diffusion of the N self-interstitial along the (0001) twin boundary in WC-type TaN / RPBE (remark: not checked against measurements) / migration barrier (along [11-20]): 2.06 eV / migration barrier (along [-1100]): 2.06 eV / migration barrier in the easiest direction minus the bulk's: -0.36 eV / migration barrier in the easiest direction minus the bulk's, plus the segregation energy: -0.23 eV
V2N [P-31m], Rh migration by the vacancy mechanism, on V's site, paired with a vacancy of V / r2SCAN / Bader charge of Rh (in the lowest state): -0.24 e / magnetic moment of Rh (in the lowest state): 0 μB / relaxation volume (in the lowest state): -1.0 Å³ / shortest Rh-N distance (in the lowest state): 2.00 Å
H interstitial near the o-HfO2(100)/a-Al2O3 interface, 3.5 Å into the amorphous Al2O3 from interface 1, bonded to 1 O at charge +1, bonded to 2 Al at charge -1, Fermi level at the VBM of orthorhombic HfO2, against H2 molecules / r2SCAN (remark: one site in one model; not checked against measurements) / formation energy (charge 0): 2.47 eV / formation energy (charge -1): 4.17 eV
the transition state of the gas-phase abstraction CuCl + GeH3 → Cu + GeH3Cl, doublet path / ωB97X-D3(BJ) / magnitude of the imaginary frequency: 226 cm-1 / Cu-Ge distance (additional bond between the two reactants): 2.52 Å / Cu-Ge Mayer bond order (additional bond between the two reactants): 0.53 / total Hirshfeld charge on the first reactant's atoms: -0.06 e / net spin population on the first reactant's atoms: 0.76
α-quartz germania [P3121, #152], point defect Mg_Ge, charge +1, spin 3/2, about C2 symmetry, nucleus: O with 2 Ge at 1.73 to 1.75 Å, 2.68 Å from the atom with the most spin, mean of 2 alike / HSE06 (remark: a lower, rearranged state exists; the ground state is unsure) / isotropic ¹⁷O hyperfine coupling a: -1.63 MHz / axial ¹⁷O hyperfine coupling b (A∥ = a + 2b): -3.02 MHz / quadrupole coupling eQVzz/h of ¹⁷O: -7.16 MHz / field-gradient asymmetry η: 0.51 / net spin on the atom (in its Voronoi cell): 0.046 electrons / net s spin on the atom (in its PAW sphere): 0.001 electrons
F-43m GaP host with tellurium incorporated at 1.56% of the phosphorus lattice positions (3.9×10²⁰ cm⁻³), periodic array of neutral dopants, at the undoped r2SCAN lattice, no spin-orbit coupling / TASK on r²SCAN geometries (remark: the same calculation in HSE06 missed its lab check) / calculated change in the band gap on doping (between the host-like band edges): -0.034 eV
amorphous Ga-Zn-O with Ga:Zn = 1:1, O atom (bonded to 2 Ga and 1 Zn at 1.83 to 1.93 Å), defect-free, quenched sample 5 / HSE06 on r²SCAN geometries (remark: such values missed their lab check; a learned potential made the glass) / quadrupole coupling C_Q of ¹⁷O: 5.70 MHz
free-standing Hf0.5Zr0.5O2 slab (parent phase: antipolar orthorhombic Pbca, orientation: (001), cation layers: 6), indexed on a 10.0 × 5.2 × 5.1 Å cell, Hf and Zr in alternate planes, bare, doped with 2 La for Hf and 1 O vacancy per 53 Å² cell, dopants in the outermost cation layer / r²SCAN+rVV10 (remark: this method missed its lab check; the doped film is only metastable with the dopants in the middle) / segregation energy from the film's middle (negative if favorable): -1.412 eV per La
MeOH adsorbed on amorphous Si3N4 with 4.3 F and 4.3 NH per nm², coverage 0.86 per nm², intact / r²SCAN+rVV10 (remark: one small patch, and a learned potential made the glass; the surface is metastable, as it has a lower form) / shortest bond from adsorbate O to surface Si: 2.01 Å / shortest hydrogen bond (O-H···N, from the adsorbate's H to the acceptor): 1.84 Å / largest change in O-H bond length on adsorption: 0.033 Å / largest change in C-O bond length on adsorption: 0.023 Å / largest change in C-H bond length on adsorption: -0.008 Å
o-hafnia [Pca21, #29], Al_Hf-N_O complex, charge +3, spin 1/2, on the O site with 3 Hf at a mean 2.10 Å, about C1 symmetry, nucleus: Hf with 7 O at 2.08 to 2.28 Å, 3.01 Å from the atom with the most spin / HSE06 (remark: the electron may be partly the host's own) / net spin on the atom (in its Voronoi cell): 0.002 electrons / net d spin on the atom (in its PAW sphere): 0.001 electrons
bare rutile TiO2(110), ordered monolayer of the phosphonic acid C6H6F9O3P (R-PO(OH)2 → RPO3H* + H*, R = 1H,1H,2H,2H-perfluorohexyl, H* on a surface anion), 2.61 molecules per nm², 1 per cell / r²SCAN+rVV10 on rev-vdW-DF2 geometries (remark: this kind of calculation missed its lab check; sensitive to the slab's thickness; such changes were mostly too negative) / change in work function on coating (the step in the vacuum level, with no band bending): 0.23 eV
cubic tungsten [Im-3m, #229], random substitution of tungsten by tantalum, 25.0 per 100 lattice sites / r²SCAN on PBEsol geometries / density of states at the Fermi level: 0.33 states/(eV atom)